Relaxed structures from a DFT study of Al on Si's site next to C on Si's site in SiC (P63mc); 4H polytype, on the Si site with 4 C at 1.88 to 1.89 Å

They can include metastable forms, forms that only their symmetry keeps from distorting, and reference structures, such as a clean host or a free molecule. Many lattices were held, and may come from another functional. Learned potentials proposed many of the starting structures, and made any amorphous part.

A supercell with the defect (1 Al, 81 C and 78 Si atoms, charge -1), relaxed in r2SCAN:
160
Lattice="-6.1558 10.6622 0 7.6948 -2.6655 -10.0772 -12.3116 -5.3311 0" pbc="T T T"
Si 0.041 -5.342 -10.068
Si 1.57 -2.698 -10.072
Si -4.597 2.718 -10.072
C -3.082 5.334 -8.395
C -6.156 -5.336 -8.192
C -3.075 -5.329 -8.188
C -7.693 -2.664 -8.192
C -4.617 -2.668 -8.189
C -1.539 -2.664 -8.189
C 1.537 -2.663 -8.189
C 4.616 -2.666 -8.19
C -9.234 0 -8.19
C -6.153 0.003 -8.189
C -3.078 -0.001 -8.189
C 0 0.002 -8.19
C 3.081 0.003 -8.187
C -10.773 2.665 -8.19
C -7.695 2.665 -8.185
C -4.617 2.665 -8.188
C -1.539 2.667 -8.193
C 1.542 2.667 -8.19
C -6.16 5.331 -8.185
C 0.004 5.333 -8.111
Si -4.617 -6.225 -7.56
Si -6.159 -3.558 -7.563
Si -3.076 -3.555 -7.556
Si -0.002 -3.552 -7.558
Si -7.698 -0.886 -7.561
Si -4.617 -0.888 -7.558
Si -1.539 -0.887 -7.556
Si 1.541 -0.886 -7.562
Si 4.616 -0.895 -7.56
Si -9.239 1.774 -7.559
Si -6.156 1.778 -7.556
Si -3.075 1.779 -7.563
Si 0.001 1.785 -7.564
Si 3.077 1.781 -7.558
Si -7.696 4.441 -7.554
Si 1.527 4.449 -7.554
Si -4.597 4.454 -7.611
Si -1.543 4.461 -7.61
Si -3.076 7.089 -7.612
Si -0.001 7.095 -7.556
C -7.694 -6.219 -5.66
C -9.23 -3.552 -5.658
C -6.158 -3.556 -5.668
C -3.078 -3.553 -5.662
C -10.766 -0.893 -5.653
C -7.692 -0.888 -5.66
C -4.619 -0.889 -5.664
C -1.541 -0.889 -5.66
C 1.54 -0.888 -5.667
C -12.311 1.787 -5.656
C -9.235 1.777 -5.66
C -6.157 1.776 -5.657
C -3.08 1.77 -5.665
C 0 1.781 -5.667
C -10.773 4.444 -5.663
C -7.698 4.444 -5.658
C -4.605 4.45 -5.698
C -1.563 4.444 -5.687
C -6.163 7.112 -5.662
C -3.078 7.092 -5.696
Si -4.613 2.67 -5.051
Si -1.544 2.669 -5.05
Si -6.15 5.331 -5.051
Si -0.007 5.33 -5.06
Si -4.614 7.991 -5.053
Si -9.233 -5.331 -5.038
Si -6.153 -5.329 -5.032
Si -10.77 -2.664 -5.036
Si -7.689 -2.664 -5.031
Si -4.619 -2.667 -5.048
Si -1.545 -2.663 -5.017
Si -9.234 -0.002 -5.036
Si -6.154 -0.004 -5.028
Si -3.079 -0.007 -5.03
Si 0 0.004 -5.041
Si -10.774 2.667 -5.037
Si -7.697 2.666 -5.034
Si -9.24 5.335 -5.029
Si -3.079 5.33 -5.047
Si -1.54 7.992 -5.048
C -4.625 -2.669 -3.179
C -12.315 -0.005 -3.16
C 0.001 0.003 -3.16
C -13.852 2.667 -3.154
C -4.615 2.667 -3.159
C -1.539 2.66 -3.155
C -6.149 5.327 -3.166
C -3.077 5.331 -3.155
C -4.613 7.993 -3.166
C -9.234 -5.331 -3.148
C -10.767 -2.666 -3.146
C -7.684 -2.664 -3.135
C -9.231 0 -3.148
C -6.153 -0.012 -3.132
C -3.084 -0.014 -3.14
C -10.773 2.665 -3.149
C -7.696 2.665 -3.143
C -12.305 5.34 -3.135
C -9.247 5.337 -3.14
C -7.709 7.999 -3.123
Si -10.774 -4.444 -2.515
Si -7.695 -4.444 -2.511
Si -12.311 -1.782 -2.523
Si -9.225 -1.777 -2.515
Si -6.123 -1.799 -2.486
Si -3.128 -1.798 -2.469
Si -13.848 0.889 -2.524
Si -10.774 0.885 -2.524
Si -7.691 0.884 -2.514
Si -4.614 0.89 -2.512
Si -1.544 0.873 -2.521
Si -15.391 3.551 -2.519
Si -12.308 3.56 -2.52
Si -9.239 3.56 -2.512
Si -6.152 3.555 -2.519
Si -3.075 3.553 -2.523
Si -7.692 6.206 -2.505
Si -4.617 6.22 -2.524
Si -10.773 6.259 -2.488
Si -6.151 8.888 -2.51
C -7.687 6.132 -0.655
C -6.104 8.922 -0.655
C -10.767 -4.431 -0.621
C -6.012 -1.874 -0.556
C -12.308 -1.79 -0.625
C -9.2 -1.774 -0.622
C -1.561 0.845 -0.627
C -13.84 0.897 -0.627
C -10.772 0.882 -0.626
C -7.681 0.869 -0.621
C -4.622 0.904 -0.62
C -6.144 3.544 -0.624
C -15.378 3.553 -0.624
C -12.29 3.586 -0.625
C -9.253 3.565 -0.621
C -3.071 3.554 -0.626
C -13.855 6.218 -0.618
C -4.615 6.219 -0.629
C -10.776 6.417 -0.562
C -9.488 8.815 -0.58
Si -10.755 -2.665 0
Si -3.13 -0.058 -0.002
Si -15.388 0.006 -0.006
Si -12.311 -0.007 -0.002
Si -9.226 -0.001 0
Si -1.545 2.638 -0.005
Si -13.838 2.683 -0.003
Si -10.772 2.667 -0.001
Si -7.691 2.669 -0.003
Si -4.615 2.665 0.001
Si -15.391 5.329 0.001
Si -6.165 5.327 -0.01
Si -9.234 5.378 -0.004
C -10.789 8.015 -0.01
Al -7.744 7.991 -0.01
Si -4.629 8.006 -0.01
Si -6.151 10.647 -0.01
